Sn2S3Se, sheet by LDA (remark: doubtful: the cells may differ in a second way, such as a distortion that only some of them made, so their differences needn't come from the stated change) -> electron affinity χ 5.74 eV
GeSSe, sheet by PBE+rVV10L -> electron affinity χ 5.74 eV
ordered In0.5Ga0.5S0.5Se0.5, free-standing 2D crystal by PBE+D4 -> electron affinity χ 4.63 eV
ordered HfSSe0.5Te0.5, free-standing 2D crystal by HSE (remark: doubtful: the step to a band edge, which was taken from another method's bands, may not hold here) -> electron affinity χ 4.66 eV
BiSb3Te6, free-standing 2D crystal by LAK -> electron affinity χ 3.97 eV
Cl6NbRb, free-standing 2D crystal by r²SCAN -> electron affinity χ 5.50 eV
PtS4Se2Sn2, free-standing 2D crystal, +0.8% biaxial strain in its plane by HSE06@PBE -> electron affinity χ 4.67 eV
I2Te2Th, free-standing 2D crystal by HSE -> electron affinity χ 3.75 eV
TiSSe, sheet, on the lattice of SnSSe by HSE (remark: doubtful) -> electron affinity χ 5.31 eV
ordered MoSe0.5S1.5, free-standing 2D crystal, +0.8% biaxial strain in its plane by r²SCAN (remark: doubtful) -> electron affinity χ 3.98 eV
tungsten(IV) telluride, free-standing 2D crystal, -1% biaxial strain in its plane by HSEsol (remark: doubtful: the step to a band edge, which was taken from another method's bands, may not hold here) -> electron affinity χ 3.36 eV
ordered AlTe0.25Se0.25S0.5, free-standing 2D crystal by PBE+D3(BJ) (remark: doubtful) -> electron affinity χ 3.61 eV
HfSSe, sheet by PW91 -> electron affinity χ 5.23 eV
BiSbSe2Te, free-standing 2D crystal, -1% biaxial strain in its plane by PBE0@PBE -> electron affinity χ 4.21 eV
CNH6F, sheet by HSEsol (remark: doubtful) -> electron affinity χ 2.46 eV
cadmium monosulfide, free-standing 2D crystal by GGA-PBE -> electron affinity χ 4.40 eV
ordered CdSe0.5S0.5, free-standing 2D crystal by rev-vdW-DF2 -> electron affinity χ 4.83 eV
ordered ScInSe0.5S1.5Te, free-standing 2D crystal by RPBE (remark: doubtful) -> electron affinity χ 5.02 eV
ordered GaSe0.5S0.5, free-standing 2D crystal by GGA-PBE (remark: doubtful) -> electron affinity χ 3.89 eV
ordered W0.25Mo0.75S2, free-standing 2D crystal by r²SCAN -> electron affinity χ 4.31 eV
burnt lime, free-standing 2D crystal by HSE -> electron affinity χ 1.21 eV
S8Sn3Zr, free-standing 2D crystal, -1.2% biaxial strain in its plane by GGA-PBEsol -> electron affinity χ 5.85 eV
ordered HfNCl0.75Br0.25, free-standing 2D crystal by HSE (remark: doubtful) -> electron affinity χ 3.61 eV
PbBi2Te4, sheet by revTPSS -> electron affinity χ 4.36 eV